Simulation summary

Compound & Symmetry & System & Functional & Remark & Isotropic ²⁹Si hyperfine coupling a [MHz] & Axial ²⁹Si hyperfine coupling b (A∥ = a + 2b) [MHz] \\
\hline
4H-SiC & P63mc & Cl on C's site next to Mg on Si's site, 4H polytype, charge 0, spin 1/2, on the hexagonal site of C and the quasi-cubic site of Si, about C1 symmetry, nucleus: Si with 4 C at 1.88 to 1.89 Å and 1 Si at 2.61 Å, 2.61 Å from the atom with the most spin & HSE & the isotropic part lacks core polarization & -29.9 & -1.39 \\